DFT results

We ran DFT-r2SCAN on TiW7 (Im-3m) and found that its shear modulus G is 133 GPa and its Young modulus is 347 GPa.
We ran DFT-r2SCAN on the (321) surface of Nb6OsAl (Pm-3) and found that its surface energy per unit area is 2.74 J/m^2.
We ran r2SCAN+rVV10 on HgMg2Te3 (Cc, monoclinic) and found that its density ρ is 5.17 g cm⁻³, its ΔE vs. competing phases is 12 meV per atom and its cohesive energy per atom is 2.71 eV per atom.
When Cu2Hf3 (P42/mnm, tetragonal) (no spin) is calculated with r2SCAN+rVV10, the density ρ is 12.53 g cm⁻³, the cohesive energy per atom is 5.75 eV per atom and the density of states at the Fermi energy is 1.475 per eV per atom.
We ran DFT-r2SCAN on a (001)-oriented surface of CdLi8 (I4/mmm, tetragonal) and found that its E_vac − EF is 3.06 eV.
When SnCaBa4Si8B4O28 (Fmm2, orthorhombic) is calculated with PBE0, the formation enthalpy is -2.90 eV per atom.
When the (110) surface of Li2Mg2Ag5 (I4/mmm) is calculated with DFT-r2SCAN, the E_vac − EF is 3.87 eV.
We ran DFT-r2SCAN on Bi5VTi10 (I422, tetragonal) and found that its formation enthalpy is -0.18 eV per atom.